{"compound": "ScGaN2", "space_group": "Fd-3m", "method": "PBEsol", "relative energy vs. R-3m ordering [meV per atom]": 6.323}
{"compound": "Pb2SSe", "space_group": "P4/mmm", "method": "HSE03", "remark": "doubtful: it includes the strain energy of another functional's geometry", "relative energy vs. R-3m ordering [meV per atom]": 8.621}
{"compound": "tetragonal ordered SnS0.5Se0.5", "space_group": "P4/mmm, tetragonal", "method": "PBE", "relative energy vs. R-3m ordering [meV per atom]": 9.580}
{"compound": "cubic PdAu", "space_group": "Fd-3m, cubic", "method": "LAK", "remark": "doubtful: it includes the strain energy of another functional's geometry", "relative energy vs. R-3m ordering [meV per atom]": -1.398}
{"compound": "orthorhombic CaMg", "space_group": "Imma, orthorhombic", "method": "MEAM (force field)", "relative energy vs. R-3m ordering [meV per atom]": 6.240}
{"compound": "cubic PdPt", "space_group": "Fd-3m, cubic", "method": "EAM (force field)", "relative energy vs. R-3m ordering [meV per atom]": 0.935}
{"compound": "MgAl", "space_group": "Fd-3m", "method": "rSCAN", "remark": "doubtful: it includes the strain energy of another functional's geometry", "relative energy vs. R-3m ordering [meV per atom]": 14.24}
{"compound": "cubic CoFe", "space_group": "Fd-3m, cubic", "method": "r2SCAN", "remark": "doubtful: it includes the strain energy of another functional's geometry", "relative energy vs. R-3m ordering [meV per atom]": 23.93}
{"compound": "orthorhombic ordered Sn0.5Ge0.5Te", "space_group": "Imma, orthorhombic", "method": "PBEsol", "relative energy vs. R-3m ordering [meV per atom]": 13.04}
{"compound": "VNbC2", "space_group": "Imma", "method": "PBE", "remark": "doubtful: it includes the strain energy of another functional's geometry", "relative energy vs. R-3m ordering [meV per atom]": 17.76}
{"compound": "tetragonal RhCo", "space_group": "P4/mmm, tetragonal", "method": "PBE", "remark": "doubtful: it includes the strain energy of another functional's geometry", "relative energy vs. R-3m ordering [meV per atom]": 32.65}
{"compound": "orthorhombic KBiS2 (potassium bismuth sulfide)", "space_group": "Imma, orthorhombic", "method": "revPBE", "relative energy vs. R-3m ordering [meV per atom]": 153.5}